Calculated properties

According to MACE-MPA-0 (machine-learned potential), Zn3CdO4 [P4/mmm, No. 123] (remark: without LO-TO splitting) has a top zone-centre optical mode of 495 cm^-1.
At the LDA level, SnZn2GeN4 [Pc, No. 7] (uniaxial strain ε = +1.5% along [001]) (remark: doubtful: the differences between the cells may be largely numerical noise or rounding) shows a CBM effective mass of 0.10 m0.
According to AM05, AlSc2N3 [I4/mmm, No. 139] (remark: doubtful: the gap is so narrow that the bands may be crossed or inverted) has a calculated E_g^dir of 0.274 eV.
According to r²SCAN, Ga2Al2GeO8 [C2/m] has a direction-averaged hole mass m_h (harmonic mean) of 3.682 m0.
According to GFN1-xTB (tight binding), an isolated sheet of WNbS4 (+3% in-plane biaxial strain) (remark: without LO-TO splitting) has a top zone-centre optical mode of 380 cm^-1.
According to LDA, an isolated sheet of Al2SeS (+3% in-plane biaxial strain) has a total energy per atom referenced to zero strain of 15.74 meV atom⁻¹ and a mean in-plane 2D stress (positive = tensile) of 2.819 N/m.
At the RPBE level, Ni4Pt2FeMn [C2/m, No. 12] (uniaxial strain ε = +1.5% along [001]) shows a total magnetic moment per atom of 1.23 μB/atom.
According to TPSS, Pb3Si5C4Ge4 [Pm, No. 6] (remark: doubtful: it includes the strain energy of another functional's geometry) has a ΔH_f of 0.41 eV/atom.